[r2SCAN+U] BiFeO4 (Pnc2): magnetic moment = 0.00 Bohr magnetons per atom
[r2SCAN] Y4Cu33 (P-3m1): magnetic moment = 0.00 Bohr magnetons per atom
[HSE06] monoclinic Tl₂WO₆ (P2/c): magnetic moment = 0.00 Bohr magnetons per atom
[r2SCAN+rVV10] triclinic HgSbTeF₇ (P1̄): magnetic moment = 0.00 Bohr magnetons per atom
[r2SCAN] tetragonal Na₂Ba₅In₈Se₅ (I4/mmm): magnetic moment = 0.00 Bohr magnetons per atom
[r2SCAN] Ti19N20 (Cmmm): magnetic moment = 0.00 Bohr magnetons per atom
[r2SCAN] orthorhombic Zr₄N₅ (Cmcm): magnetic moment = 0.00 Bohr magnetons per atom
[r2SCAN+rVV10] tetragonal TaTe₄ (P4/mcc): magnetic moment = 0.00 Bohr magnetons per atom
[r2SCAN+rVV10] titanite-type CaSi2O5 (C2/c): magnetic moment = 0.00 Bohr magnetons per atom
[r2SCAN] orthorhombic TmZrGa₄ (Imm2) (remark: 4f moments left out): magnetic moment = 0.00 Bohr magnetons per atom
[r2SCAN] triclinic Sr₃SnNb₈O₂₄ (P1̄): magnetic moment = 0.00 Bohr magnetons per atom
[r2SCAN] tetragonal Ba₃HfO₅ (I4/mcm): magnetic moment = 0.00 Bohr magnetons per atom